First-principles data

crystal  space group  case  theory  result
Li2AuSn2  I41/amd, no. 141  -  PBEsol+D3  electronic DOS in a window of about ±0.2 eV centered on the Fermi energy 0.263 states/eV per atom
SrRuGe3(11-20)  P63/mmc, no. 194  thickness t = 9.2 Å  r²SCAN+rVV10  electronic DOS in a window of about ±0.2 eV centered on the Fermi energy 0.486 states/eV per atom
BaPtAuBi2  -  (100) film, about 10 Å thick (on the ordered crystal's own axes), with Sb for the outermost Bi  r2SCAN  electronic DOS in a window of about ±0.2 eV centered on the Fermi energy 0.361 states/eV per atom
HfTaNb  I4mm  (100) surface, 8.4 Å film  HISS  electronic DOS in a window of about ±0.2 eV centered on the Fermi energy 0.838 states/eV per atom
MoCo2Al(110)  Fm-3m, no. 225  thickness t = 8.2 Å  PBEsol  electronic DOS in a window of about ±0.2 eV centered on the Fermi energy 0.711 states/eV per atom; spin polarization near the Fermi level 28.46 %; largest local magnetic moment (spin contribution) 1.004 μB
Ba2Al(110)  C2/m, no. 12  thickness t = 8.8 Å  MS-B86bl  electronic DOS in a window of about ±0.2 eV centered on the Fermi energy 1.188 states/eV per atom
LaRhGe2  Cmcm, no. 63  -  HISS  electronic DOS in a window of about ±0.2 eV centered on the Fermi energy 0.367 states/eV per atom
BaRh2Zn(11-20)  R-3m, no. 166  thickness t = 4.4 Å  r²SCAN+SOC  electronic DOS in a window of about ±0.2 eV centered on the Fermi energy 1.071 states/eV per atom
MgZrSb  P4/nmm, no. 129  -  PBEsol  electronic DOS in a window of about ±0.2 eV centered on the Fermi energy 0.283 states/eV per atom; G_VRH 40.17 GPa; Young's modulus E in the Hill approximation 102.3 GPa; elastic stiffness constant C11 113.4 GPa; elastic stiffness constant C12 60.14 GPa; elastic stiffness constant C13 42.84 GPa
Sc2AlSi2  P4/mbm  -  HSE06  electronic DOS in a window of about ±0.2 eV centered on the Fermi energy 0.248 states/eV per atom
NiCuAl3  -  (11-20) slab, thickness of about 8 Å, with substitution of the outermost Al by Mg  r2SCAN  electronic DOS in a window of about ±0.2 eV centered on the Fermi energy 0.435 states/eV per atom
Zr2Pt3Si4  Cmce  (110) surface, 7.6 Å film  r2SCAN  electronic DOS in a window of about ±0.2 eV centered on the Fermi energy 0.364 states/eV per atom